Computed values

CCHCH(O)CC on Ru(10-15)
functional: RPBE//rev-vdW-DF2
remark: the same calculation in rev-vdW-DF2 missed its lab check
energy of formation from CH₄(g), H₂O(g) and H₂(g): 7.35 eV

interstitial O in amorphous InGaZnO4 of low density (4.75 g/cm³), at a site where it rests at charge 0 as a peroxide ion, with O bonded to In at 2.17 Å, In at 2.25 Å, and O bonded to Zn at 2.09 Å, In at 2.16 Å, Fermi level at the conduction band minimum, against ½O2
functional: HSE06 hybrid DFT
remark: a learned potential made the glass; not checked against measurements, and a related check on crystals missed; one site in one model
defect formation energy E^f[X^q] for q = 0: 0.46 eV

CH3CH adsorbed on Mo(110)
functional: rev-vdW-DF2
remark: this method missed its lab check
formation energy w.r.t. CH₄(g) + H₂(g): 0.76 eV